Calculated properties

Calculations on the (110) surface of Ag2AsMn2S6 (C2/m) (15.2 Å film) with HSE06 (remark: not the ground state) yield a calculated band-gap energy of 0.00 eV.
Calculations on CuSbSe3Sn (P2_1/m) with HSE06 yield a calculated band-gap energy of 0.69 eV.